[PET-OMat-S (machine-learned potential)] PdNiSi2 (P21) (remark: without LO-TO splitting): highest optical phonon frequency at Γ = 328 cm⁻¹
[MACE-MPA-0 (machine-learned potential)] N2 Ta1 V1 (Imm2, orthorhombic) (remark: without LO-TO splitting): highest optical phonon frequency at Γ = 471 cm⁻¹
[MACE-MPA-0 (machine-learned potential)] ScCu2InO4 (P-3m1) (remark: without LO-TO splitting): highest optical phonon frequency at Γ = 679 cm⁻¹
[DFT (PBEsol)] Al3PAs2 (I-4m2) (remark: without LO-TO splitting): highest optical phonon frequency at Γ = 424 cm⁻¹
[SevenNet-l3i5 (machine-learned potential)] TaMoC2 (P-6m2) (remark: without LO-TO splitting): highest optical phonon frequency at Γ = 641 cm⁻¹
[PET-OMat-S (machine-learned potential)] Sn2Si3C2Ge3 (Cm) (remark: without LO-TO splitting): highest optical phonon frequency at Γ = 704 cm⁻¹
[PET-OMat-S (machine-learned potential)] B2 Co1 Ni1 (Pmc2_1, orthorhombic) (remark: without LO-TO splitting): highest optical phonon frequency at Γ = 721 cm⁻¹
[PBE+D3(BJ)] HfZrP2Cl2 (Pm) (remark: without LO-TO splitting): highest optical phonon frequency at Γ = 353 cm⁻¹